At the HSEsol+SOC level, ZrAu4 in I4/m (-1% biaxial strain in the (001) plane) shows a calculated band gap of 0.00 eV.

According to PET-OMAD-S (machine-learned potential), ordered Ta3W0.5Mo0.5 in I4/mmm (+1% biaxial strain in the (110) plane) has a volume per atom of 17.2 Å^3/atom.

According to r2SCAN, SiBr4 in I-43m (at 1 GPa) has a directional harmonic mean hole mass ⟨1/mh*⟩⁻¹ of 1.374 mₑ.

At the WC level, In3Al2N3As2 in Cm shows a calculated band gap of 0.00 eV.

At the SOGGA11-X level, C4OS5 in Pc (at 2 GPa) shows a calculated Eg (direct) of 3.958 eV.

According to LDA, AgSb2Br12 in P-1 (+1.2% biaxial strain in the (001) plane) has a density of electronic states g(E) within roughly 0.4 eV on either side of the Fermi level of 0.579 states/eV per atom.

According to PBEsol, Cs2ZnCl3F2 in Amm2 (+1% uniaxial strain along [010]) has a density of electronic states g(E) within roughly 0.2 eV on either side of the Fermi level of 0.924 states/eV per atom, an elastic strain energy of 0.067 meV per atom and a uniaxial stress σ (positive in tension) of 0.133 GPa.

At the HSE06 level, Cs2InSb in P21/m (-0.5% uniaxial strain along [010]) shows a longest In–neighbour distance in the first coordination sphere of 2.923 Å and a mean lateral strain ε_lat of 0.114 %.